Computed values

CCSD(T) with measured sublimation enthalpies gives the reaction of Mo(CH2CHCH2)4 gas with 12 H2O2 gas to form solid molybdenum, 12 CO2(g) and 22 H2(g) an enthalpy of reaction at 298 K of -35.03 eV. rev-vdW-DF2//r2SCAN+rVV10 predicts that the reaction AlCl3(CO)* + CO(g) → AlCl3(CO)2* at a top Al atom (originally bonded to 3 O) on bare α-Al2O3(0001) (1.37 nm² cell) (remark: not checked against measurements; a state may be metastable; the last uptake includes an O atom's return to its site) has a ΔE_uptake of the ligand of 0.14 eV. PBE0-D3(BJ)//ωB97X-D3(BJ) predicts that RuI2(CO) → RuI2 + CO (gas phase) (remark: not checked against measurements) has a bond dissociation energy at 0 K of 1.73 eV. HSE06 predicts that the point defect Fe(i) in β-silicon nitride (space group P6_3/m, #176) (charge +2, spin 2, about Ci symmetry, nucleus: Si with 4 N at 1.70 to 1.77 Å, 2.84 Å from the atom with the most spin, mean of 2 alike) has a local spin population from Voronoi analysis of 0.000 electrons and an integrated p spin density inside the atomic PAW sphere of -0.001 electrons. HSE06 predicts that F on O's site in monoclinic HfO2 (space group P21/c) (on the O site with 3 Hf neighbours at a mean 2.08 Å, net spin 0 μB at charge +1 and 1 μB at charge 0) (remark: from an extrapolated curve; such values missed their lab check) has a reorganization energy in charge state 0, from the optimized geometry of charge state +1 of 0.71 eV and a dimensionless Huang–Rhys coupling constant S for the defect relaxing in charge state 0 from its charge +1 geometry of 18. transition-state theory on r2SCAN+rVV10 predicts that the reaction O-H* + hexyne → O-(hexyne·H)* (hexyne = 3-hexyne) on Cu2O(100) with 5.6 bridging OH per 100 Å² (model for the native oxide on copper) (1.43 nm² surface unit cell, gas-phase pressure of 10 Pa) (remark: this method missed its lab check on sticking probabilities; a lower path may exist) has an Arrhenius activation energy referenced to the adsorbed state at 250 °C of 1.19 eV, a log10 A (s⁻¹), reaction from the adsorbed state, 250 °C of 11.3, a log10(k/s⁻¹) from the adsorbed state at 250 °C of -0.2, a log10 of the reverse rate constant in s⁻¹ at 250 °C of -6.1 and a log10 of the reaction probability per surface collision at 250 °C of -10.3. DD-r2SCAN predicts that interstitial Cu in alpha-quartz SiO2 (space group P3221) (net spin 1 μB at charge +2 and 0 μB at charge +1, in a metastable form at charge +1) (remark: such values missed their lab check) has a vertical photoluminescence energy for electron capture at charge +2 of 5.73 eV, a vertical electron photoionization energy of the defect in charge state +1 of 8.62 eV, a vertical emission energy for radiative hole capture at charge state +1 of 1.96 eV and a Franck-Condon photoionization energy for hole release from charge +2 of 4.85 eV. r2SCAN with spin–orbit coupling predicts that ZrGa (space group I41/amd) (r2SCAN structure) has a ballistic conductance per unit area across the (001) plane of 0.218 ×10¹⁵ S/m², a ballistic conductance per unit area across the (100) plane of 0.449 ×10¹⁵ S/m², a ballistic conductance per unit area across the (110) plane of 0.424 ×10¹⁵ S/m², a ballistic conductance per unit area across the (101) plane of 0.443 ×10¹⁵ S/m² and a ballistic conductance per unit area across the (111) plane of 0.422 ×10¹⁵ S/m². r2SCAN on r2SCAN+rVV10 geometries predicts that a free-standing (010) film of 6 cation layers cut from polar orthorhombic (Pca21) Hf0.5Zr0.5O2 (polar axis c, Hf and Zr in alternate planes, with 2 × (O added as a peroxide) on each face per 27 Å² cell) (remark: not checked against measurements) has a surface energy σ (mean of both faces, relative to the crystal and free O2 at 0 K) of 2.14 J m-2, an E_form from bulk monoclinic P21/c and free molecular O2 at 0 K of 647.1 meV per cation, a parent-crystal ΔE vs. bulk monoclinic (P21/c) of 54.6 meV per cation, a reaction energy per O added to the bare film as a peroxide from O2 (negative if favourable) of 0.152 eV and an absolute difference in E_vac between the top and bottom surfaces of 0.01 eV. r2SCAN gives an O atom (bonded to 1 Ga and 2 Zn; 3.86 Å from the defect) at an O vacancy holding two H (charge +2; as one H on metal and a hydroxyl; the missing O was bonded to 2 In and 1 Ga; nearest metals Ga at 1.7 Å, In at 2.0 Å, In at 2.4 Å, Ga at 3.3 Å and Zn at 3.8 Å) in low-density amorphous structure of InGaZnO4 at 4.75 grams per cubic centimetre (remark: such values missed their lab check; a learned potential made the glass) a C_Q (e²qQ/h) of ¹⁷O of 5.49 MHz and an asymmetry ηQ of the quadrupole coupling tensor of 0.26. rev-vdW-DF2 gives dissociation of adsorbed Si2H6 into 2 adsorbed SiH3 on Rh(111) at a Cl precoverage of 4.0 nm⁻² (surface cell area 1.01 nm²) (remark: this method missed its lab check on clean surfaces' barriers; the path may rise further; any barrier to entering the layer is left out; only an estimate, as no saddle converged; further bonds break past the saddle) an apparent activation barrier, referenced to the gas-phase reactant of -0.61 eV. r2SCAN predicts that an O vacancy near the interface of amorphous SiO2 on amorphous InGaZnO4 (5.4 Å into the amorphous InGaZnO4 from interface 1, at a site bonded to 2 Ga + 1 In + 1 Zn) (remark: one site in one model; one charge is only metastable; the glass itself may hold the carrier; not converged with the cell's size; a lower structure may be missing; the same calculation in HSE06 missed its lab check) has a (+2/0) charge transition level above the a-InGaZnO4 VBM of 2.19 eV. CCSD(T)//PBE0-D3(BJ) predicts that the gas-phase reaction WEt6 + H2O → WEt5(OH) + C2H6 (remark: not checked against measurements) has a reaction enthalpy at 298 K of -142.9 kJ/mol. ωB97X-D3(BJ) gives gaseous CI2⁻ (doublet, anion of: diiodomethylene) a Hirshfeld partial charge on carbon of -0.36 e, a Hirshfeld atomic charge of each I of -0.32 e, a Hirshfeld spin density on C of 0.83 and a Hirshfeld Nα − Nβ for each I atom of 0.09. HSE06 + Boltzmann transport with a constant mean free path gives tungsten digermanide (WGe2) (space group Pnma, #62) (crystal structure from r2SCAN, cell edges b, a, c in order of increasing length) (remark: not checked against measurements) a [ρ(B) − ρ(0)]/ρ(0) (orbital, B ⊥ J, mean of three axes, Bλ = 100 T nm) of 3.0 %, a [ρ(B) − ρ(0)]/ρ(0) (orbital, B ⊥ J, mean of three axes, Bλ = 1000 T nm) of 100 %, an orbital Δρ/ρ (B ∥ I, three-axis average, Bℓ = 100 T nm) of 1.1 % and an orbital Δρ/ρ (B ∥ I, three-axis average, Bℓ = 1000 T nm) of 15 %. DD-RSH-CAM predicts that the point defect Cr(Sc) in ordered Sc0.125Al0.875N (space group Cm, #8) (alloy with ordered site occupancies) (remark: this method missed its lab check) has a q_min (lowest stable charge state) of -1 e. r2SCAN ΔSCF gives a Zn atom (neighbours O at 1.93, 1.94 and 1.99 Å; H at 1.72 and 1.90 Å; nearest metal Ga at 2.91 Å; 1.72 Å from the defect) at an O vacancy holding two H (charge 0; as two H on metals; the missing O was bonded to 2 In and 2 Zn; nearest metals Zn at 1.8 Å, In at 2.2 Å, In at 2.4 Å, Zn at 3.0 Å and Ga at 3.4 Å) in amorphous indium gallium zinc oxide with an atomic ratio of In:Ga:Zn = 1:1:2 (remark: not checked against measurements; a learned potential made the glass) a ΔEB(Zn 2p) with respect to the pristine-film Zn average of -0.56 eV. optB88-vdW//rev-vdW-DF2 gives the elementary step SiCl2I* + * → SiCl2* + I* on CoSi2(111) with Si termination (remark: not checked against measurements) a reaction energy with each species adsorbed separately of -0.30 eV. HSE06 predicts that a Si vacancy near the interface of pseudomorphic Si0.5Ge0.5 on Si(001) (0.7 Å into the Si from interface 1, at a site bonded to 1 Ge + 3 Si) (remark: one site in one model; the defect moves or rebonds away from this site) has a total spin magnetic moment (q = -1) of 1 Bohr magnetons, a shortest Si-Si distance across the vacancy in charge state -1 of 2.38 angstrom and a maximum Hirshfeld spin moment on a single atom (Ge), charge state -1 of 0.21 Bohr magnetons. r2SCAN + Landauer transport gives S at the asymmetric 70° grain boundary (10 -6 -4 1)/(8 -6 -2 -9) in hcp Ru (lowest arrangement found, 1.99 solute atoms per nm²) (remark: this method missed its lab check on pure metals' clean boundaries; the solute changed the boundary's structure) a ΔRA relative to the clean boundary of 0.031 fΩ m², an areal resistance of 0.790 fΩ m², a mean electron reflection probability for incidence from the (10 -6 -4 1) grain of 52.6 %, a mean electron reflection probability for incidence from the (8 -6 -2 -9) grain of 58.3 % and a Landauer conductance per unit cross-sectional area of 0.7023 ×10¹⁵ S/m². one-shot HSE06 on r2SCAN+rVV10 orbitals and geometries predicts that a free-standing β-Ga2O3 (100) slab (C2/m phase) with 3 cation layers (indexed with a = 12.2 Å, b = 3.0 Å, c = 5.8 Å, no adsorbates) (remark: this method missed its lab check; the k-mesh can miss a band edge) has a depth of the bulk valence band maximum below the higher of the two surface vacuum levels of 10.22 eV and an ionization energy from the bulk VBM at the surface with the lower vacuum level of 8.17 eV. r2SCAN gives an In atom (bonded to 5 O; 2.86 Å from the defect) at an O vacancy (charge +2; the missing O was bonded to 3 In; nearest metals In at 2.4 Å, In at 2.6 Å, In at 2.9 Å, In at 2.9 Å and Zn at 3.2 Å) in amorphous indium gallium zinc oxide with an atomic ratio of In:Ga:Zn = 10:1:1 (remark: not checked against measurements; a learned potential made the glass; without the cell's charged background, about 0.2 eV higher per unit of positive charge; with the core hole its sign may differ) an In 1s XPS binding energy shift (initial-state approximation) referenced to the mean of all In sites in the defect-free film of 0.61 eV and an initial-state In 1s core-level shift (CLS) from the same atom's binding energy in the pristine structure of 0.44 eV. r2SCAN gives V migration by the vacancy mechanism in VN (space group P-6m2) (self-diffusion, rich limits set by the pure elements or spontaneous vacancies, ignoring other compounds) (remark: this method missed its lab check; diffusion in real samples may be far faster) a diffusion activation energy at the equilibrium vacancy concentration under V-rich conditions of 7.20 eV and a diffusion activation energy at the equilibrium vacancy concentration under N-rich conditions of 4.49 eV. scalar-relativistic MP2 predicts that the Ni–Kr pair (neutral atoms, isolated) (lowest-energy state found, with respect to the isolated atoms) (remark: not checked against measurements; less sure, as one determinant describes the pair poorly) has a pair interaction energy at an interatomic distance of 2 Å of 0.971 eV, a pair interaction energy at an interatomic distance of 2.6 Å of 0.030 eV and a pair interaction energy at an interatomic distance of 2.8 Å of -0.009 eV. transition-state theory on CCSD(T)//PBE0-D3(BJ) with Lindemann falloff predicts that the gas-phase reaction Ti(N(CH3)2)4 → TiH(N(CH3)2)3 + CH3NCH2 (remark: the same calculation in ωB97M-V missed its lab check on main-group rates) has a log₁₀ of the unimolecular rate constant k_uni (s⁻¹) at 300 °C in 100 Pa of N2 of -5.0. TASK gives V_O defect in the interface region of a-HfO2 on a-InGaZnO4 (a-InGaZnO4 side, 2.0 Å from interface 2, local coordination 2 Ga + 1 In + 1 Zn) (remark: one site in one model; the glass itself may hold the carrier; a nearby site is lower; a lower state of another sort isn't counted; not converged with the cell's size; a lower structure may be missing; the same calculation in HSE06 missed its lab check) a (+2/0) charge transition level above the a-InGaZnO4 VBM of 2.26 eV. RPBE at r2SCAN's lattice predicts that N on O's site in cubic Y2O3 (space group Ia-3) (charge -1, C1 symmetry) has an average distance between the defect N atom and 4 neighboring Y atoms of 2.235 angstrom. LDA predicts that wurtzite AlN co-doped with Mg (8.33% of cation sites) and Ti (8.33% of cation sites) ((0001) film, εxx = εyy = +3%, single SQS cell (Al40Mg4Ti4N48), single ferroelectric domain) (remark: not checked against measurements) has a stiffness coefficient C11 of 317 GPa, a stiffness coefficient C12 of 114 GPa, a stiffness coefficient C13 of 120 GPa, a stiffness coefficient C33 of 195 GPa and a stiffness coefficient C44 of 121 GPa. rev-vdW-DF2 gives a 4-layer MoSe2 homostructure with AbA CaC AcA CbC interlayer registry (stacking notation starts at the bottom, capitals mark anions) (remark: not checked against measurements) an average electrostatic potential at the atoms of layer 2 relative to those of layer 1 (layers numbered from the bottom) of 61.7 mV, an average electrostatic potential at the atoms of layer 3 relative to those of layer 2 (layers numbered from the bottom) of 0.0 mV and an average electrostatic potential at the atoms of layer 4 relative to those of layer 3 (layers numbered from the bottom) of -61.7 mV. ωB97M(2)//PBE0-D3(BJ) predicts that the gas-phase reaction Mo(O)HCl2 → MoOCl + HCl (remark: not checked against measurements) has a reaction enthalpy at 298 K of 245.9 kJ/mol. r2SCAN+rVV10 predicts that a freestanding (111)-oriented ZrO2 thin film 3 cation layers thick, cut from the ferroelectric orthorhombic Pca2_1 phase (polarization along the c axis, (1×2) surface cell, 1 O²⁻ added to the positive side and 1 removed from the negative side per 92 Å²) (remark: not checked against measurements) has an ECN of cation layer 1 from the P+ surface of 5.5, an ECN of cation layer 2 from the P+ surface of 6.5 and an ECN of cation layer 3 from the P+ surface of 5.6. HSE06 gives PdGa (space group P213) (r2SCAN structure) a ballistic conductance per unit area across the (001) plane of 0.480 ×10¹⁵ S/m², a ballistic conductance per unit area across the (110) plane of 0.458 ×10¹⁵ S/m² and a ballistic conductance per unit area across the (111) plane of 0.480 ×10¹⁵ S/m².